DFT results

We ran DFT-LDA on Nb<sub>3</sub>Ir<sub>5</sub> (Amm2, #38) (remark: doubtful: it includes the strain energy of another functional's geometry) and found that its heat of formation is -0.54 eV/atom.

We ran HSE06 hybrid DFT on Ta<sub>3</sub>VRh<sub>4</sub> (I4/mmm, #139) and found that its heat of formation is -0.58 eV/atom.

We ran DFT-LDA on Ti4Co3Cu (Pmmm) (remark: doubtful: it includes the strain energy of another functional's geometry) and found that its heat of formation is -0.30 eV/atom.

When half-Heusler MgPtSn is calculated with DFT-LDA, the heat of formation is -0.72 eV/atom.

When Zr<sub>3</sub>MnO (Pm-3m, #221) is calculated with HSE06 hybrid DFT, the heat of formation is -1.09 eV/atom.

When Sc<sub>3</sub>GaN (Pm-3m, #221) is calculated with HSE06 hybrid DFT (remark: doubtful: it includes the strain energy of another functional's geometry), the heat of formation is -1.27 eV/atom.

We ran AM05 on Al3Rh3Ni2PdZn3 (Imm2) (remark: doubtful: it includes the strain energy of another functional's geometry) and found that its heat of formation is -0.66 eV/atom.

We ran r2SCAN meta-GGA on Hf<sub>3</sub>Ti<sub>3</sub>In<sub>2</sub> (C222, #21) and found that its heat of formation is -0.16 eV/atom.

We ran DFT (PBEsol) on BeZn<sub>2</sub>Se<sub>3</sub> (Imm2, #44) and found that its heat of formation is -0.70 eV/atom.

When Fe<sub>6</sub>MnPdB<sub>4</sub> (Amm2, #38) is calculated with DFT (PBEsol), the heat of formation is -0.29 eV/atom.

We ran DFT (PBEsol) on ZnY2ScN (P4/mmm) and found that its heat of formation is -0.92 eV/atom.

We ran PBEsol+D3(BJ) on NaLi<sub>2</sub>Se<sub>2</sub>S<sub>7</sub> (Imm2, #44) (remark: doubtful: it includes the strain energy of another functional's geometry) and found that its heat of formation is -0.53 eV/atom.

We ran DFT (PBEsol) on BaGeP<sub>2</sub>S<sub>8</sub> (C2/m, #12) and found that its heat of formation is -0.53 eV/atom.

We ran HSE06 hybrid DFT on VMn3Ga2C2 (P3m1) and found that its heat of formation is -0.07 eV/atom.

When NaPt<sub>3</sub>B (P6/mmm, #191) is calculated with DFT-LDA, the heat of formation is -0.43 eV/atom.

We ran DFT (PBEsol) on Ti<sub>5</sub>Ir (Cmmm, #65) and found that its heat of formation is -0.36 eV/atom.

When WVC<sub>2</sub> (P-6, #174) is calculated with r2SCAN meta-GGA, the heat of formation is -0.02 eV/atom.

When SrLi<sub>2</sub>S<sub>2</sub> (P-3m1, #164) is calculated with DFT-LDA, the heat of formation is -1.80 eV/atom.

We ran r2SCAN meta-GGA on CaPt3Cu2 (P6/mmm) and found that its heat of formation is -0.56 eV/atom.

We ran r2SCAN meta-GGA on Na<sub>2</sub>LiPO<sub>4</sub> (I-42m, #121) and found that its heat of formation is -2.36 eV/atom.

We ran HSE06 hybrid DFT on MgHf<sub>3</sub>C<sub>4</sub> (Pm-3m, #221) and found that its heat of formation is -0.36 eV/atom.

We ran r2SCAN meta-GGA on PtSi<sub>2</sub> (Cmce, #64) and found that its heat of formation is -0.33 eV/atom.

We ran DFT-LDA on V5Cr3 (R32) (remark: doubtful: it includes the strain energy of another functional's geometry) and found that its heat of formation is 0.07 eV/atom.

We ran r2SCAN+rVV10 on Sr<sub>2</sub>Al<sub>7</sub>GaS<sub>14</sub> (P1, #1) and found that its heat of formation is -1.49 eV/atom.